{"formula": "PdFe", "sg": "Pm-3m", "xc": "EAM (force field)", "remark": "not the ground state", "shear modulus (Hill average) [GPa]": 42.67, "Young's modulus (Hill average) [GPa]": 118.2, "elastic constant C11 [GPa]": 186.7, "elastic constant C12 [GPa]": 162.0, "elastic constant C44 [GPa]": 91.29, "Poisson's ratio (Hill average)": 0.384}
{"formula": "BiSbTe3", "case": "sheet, +1.5% biaxial strain in its plane", "xc": "PBEsol", "lowest optical phonon at the zone centre (negative if imaginary) [cm⁻¹]": 42.52}
{"formula": "HfZr3O8", "sg": "Amm2", "case": "-4.5% uniaxial strain along [001]", "xc": "PBE", "energy relative to the unstrained cell [meV/atom]": 21.85, "uniaxial stress, positive in tension [GPa]": -14.21}
{"formula": "beta-Sn", "sg": "I41/amd", "xc": "PBEsol", "density of states within about 0.2 eV of the Fermi level [states/eV per atom]": 0.467, "mean Fermi velocity [10⁵ m/s]": 12.91}